Task: estimate the rev-vdW-DF2//r2SCAN+rVV10 result for the reaction Cl(g) + H* → HCl(g) (abstraction by a radical) at a surface C atom at a step's edge on H-covered 4H-SiC(0001) surface with steps one bilayer high (in-plane supercell area 2.62 nm²) (remark: r2SCAN+rVV10 missed its lab check on barriers; a barrierless path may exist; a higher saddle may lie on the way; other bonds change too).
Answer: activation energy relative to the initial point of the path 0.54 eV, TS energy vs. separated reactants -0.46 eV, reverse reaction barrier measured from an intermediate 0.38 eV and effective energy barrier including the desorption step (largest climb from any state to any later state) 0.84 eV

Task: estimate the r2SCAN+rVV10 result for atomic H adsorbed on fluorinated bixbyite Y2O3(111), with 3.1 bridging F per nm² (surface coverage 0.52 /nm²).
Answer: q_ads (Bader, net) 0.56 e, ΔE_vac on adsorption 0.26 eV and magnitude of the net Hirshfeld spin moment on the adsorbate 0.01 Bohr magnetons

Q: What does r2SCAN+rVV10//rev-vdW-DF2 give for the reaction Mo(CH3)Cp2Cl* → MoCp2Cl* + CH3* on Mo(110) (remark: this method puts whole depositions too far uphill)?
A: The ΔrE for separately adsorbed species is -0.39 eV.

Task: estimate the ωB97X-D3(BJ) result for gaseous Ni(CO)2(PF3) (name: dicarbonyl(trifluorophosphine)nickel).
Answer: zero-point vibrational energy (ZPVE) 0.714 eV

Q: What does r2SCAN+rVV10 give for a C atom (bonded to 3 H and Al; one of 4 alike) of gaseous isopropoxodimethylaluminium dimer ([AlMe2(OiPr)]2) (isolated molecule)?
A: The d(C–H) is 1.09 Å and the d(C–Al) is 1.96 Å.

Task: estimate the PBEsol (partly with r2SCAN force constants) + T-matrix and Boltzmann transport result for Li on C's site in 3C-SiC (F-43m) (charge +3, Li relaxed off the site, like an interstitial beside a vacancy, no free-carrier scattering, 1e20 defects/cm³, 300 K, relaxation-time approximation) (remark: the same calculation in r2SCAN missed its lab check on dopants that give free carriers; the defect's scattering is probably a little low; may not be converged in the phonon mesh; from a small supercell, whose images affect the defect strongly).
Answer: frequency below which phonons contribute 50% of κL 2.0 THz and MFP below which phonons contribute 50% of the lattice thermal conductivity 2100 nm

Task: estimate the r2SCAN+rVV10 result for the etch step (*Ge)2(*SiCl)GeCl + H(g) → (*Ge)(*SiCl)GeHCl + *Ge• (H• breaking the Ge-Ge back bond) on dimerized Si0.5Ge0.5(100)-(2×1) with all dimer atoms singly capped by chlorine (at a site with one Ge that starts bonded to Cl at 2.16, Ge at 2.44, Ge at 2.45 and Si at 2.47 Å, whose 2.45 Å bond breaks, 1.22 nm² cell) (remark: one random arrangement of the alloy).
Answer: length of the new germanium–hydrogen bond in the reaction product 1.54 Å

Task: estimate the r2SCAN-D4//ωB97X-D3(BJ) result for the gas-phase dissociative ionization e⁻ + iPrNH2 → iPr + NH2⁺ + 2 e⁻ (parent molecule: isopropylamine).
Answer: thermodynamic threshold energy at 0 K 14.30 eV

Task: estimate the CCSD(T)//ωB97X-D3(BJ) result for the gas-phase dissociative electron attachment e⁻ + PtO(OH) → Pt(OH)⁻ + O (remark: not checked against measurements; some of this molecule's thresholds have a large triples correction; spin-contaminated).
Answer: thermodynamic threshold energy at 0 K 2.48 eV

Task: estimate the PBEsol result for the band of the antisymmetric Al-N stretch of NH bonded to three Al (mixed with the skeletal bend at NH bonded to three Al; skeletal bend at Al bonded to four N; 9 modes per cell) on AlN(10-10), with one NH2 on each top Al and one H on each top N (0.9 nm² cell).
Answer: harmonic freq. (intensity-weighted avg.) 645 cm-1

Q: What does ωB97X-D3(BJ) give for the transition structure for formation of PtHCl(CO)2 and BH2Cl via gas-phase ligand exchange of PtCl2(CO)2 with BH3 (on the singlet potential energy surface)?
A: The unsigned imaginary frequency νi is 158 cm-1 and the overall charge on the first reactant's atoms by Hirshfeld (stockholder) partitioning is 0.31 e.

Task: estimate the scalar-relativistic r2SCAN result for an isolated Pd⁰–Lu⁰ atom pair (lowest electronic state found, head-on collision, vs. center-of-mass energy) (remark: not checked against measurements).
Answer: distance of closest approach at 1000 eV 0.713 Å and distance of closest approach at 3000 eV 0.527 Å